Calculations on tetragonal Ir2CoFe (P4/mmm) with r2SCAN yield an average Fe Bader charge of 0.81 e, an average Co Bader charge of 0.48 e and an average Ir Bader charge of -0.64 e.
Calculations on orthorhombic NiGeS3 (Amm2) with HSE06 yield a calculated min. direct gap of 2.33 eV and a calculated band gap including spin-orbit coupling of 2.01 eV.
Calculations on Zr5Ir3 (P63/mcm) with r2SCAN yield a CIE L* of 80, an a* coordinate in CIELAB color space of 1, a b* value of 3 and a C*_ab of 3.
With r2SCAN, we obtain for LaHO (P4/nmm) a VB1–VB2 splitting of 0.35 eV.
With r2SCAN, we obtain for monoclinic Pt5PdY4 (C2/m) a calculated band gap including spin-orbit coupling of 0.00 eV.
With HSE06, we obtain for mullite-type Al2Fe2Bi2O9 a calculated energy gap of 3.7 eV.
With r2SCAN, we obtain for monoclinic TiGeSi (C2/c) an average volume per atom of 15 Å³ per atom.
With r2SCAN, we obtain for orthorhombic RePuB4 (Pbam) a Bader volume averaged over Pu sites of 16.5 Å^3, a Bader volume averaged over Re sites of 14.1 Å^3 and a Bader volume averaged over B sites of 8.0 Å^3.
Calculations on C18H30Cl2O2P2PtS2 (P-1) with r2SCAN+rVV10 yield an average Cl Bader charge of -0.52 e.
Calculations on monoclinic RhCsH4 (C2/c) with r2SCAN yield an average volume per atom of 17 Å³ per atom.
With r2SCAN, we obtain for tetragonal PaTlOS2 (P4/mmm) an E_hull of 0.0 meV atom⁻¹, an energy of cohesion of 5.45 eV per atom, a ρ of 7.12 g/cm^3 and an E_form (SOC) of -1.988 eV per atom.
With HSE06, we obtain for La6RuTe5 (C2/m) a calculated energy gap of 0.0 eV.
Calculations on hexagonal SnPtNi4 (P6/mmm) with r2SCAN yield a g(E_F) of 1.14 per eV per atom.
With r2SCAN, we obtain for orthorhombic Pd2RhZr3 (Cmmm) a Zr 4d orbital occupancy per atom of 2.9, a zirconium 4d band centre (filled states only, Fermi level at zero) of -2.54 eV, a Rh 4d orbital occupancy per atom of 8.3, a rhodium 4d band centre (filled states only, Fermi level at zero) of -3.31 eV, a Pd 4d orbital occupancy per atom of 9.2 and a palladium 4d band centre (filled states only, Fermi level at zero) of -3.78 eV.
With r2SCAN, we obtain for Sc6Al2O (Fm-3m) (remark: metallic, and in good metals electrons carry most of the heat) an electronic thermal conductivity κ_e at room temperature estimated using the Wiedemann-Franz law of 12 W/m-K, a bulk-to-shear modulus ratio of 1.92, a longitudinal speed of sound of 6.59 km/s, a speed of sound (transverse waves) of 3.65 km/s, a mean acoustic wave velocity of 4.07 km/s, a Debye temperature T_D of 453 K and a κ_ph,min of 1.1 W/m-K.
Calculations on tetragonal Rh2NdSi2 (I4/mmm) with r2SCAN yield an imaginary part of the interband dielectric function at 3 eV of 11 and an imaginary part of the interband dielectric function at 5 eV of 7.3.